DFT results

[PBE] Ti2WRu3 (Cmmm): maximum distance from Ti to its first-shell neighbors = 2.678 angstrom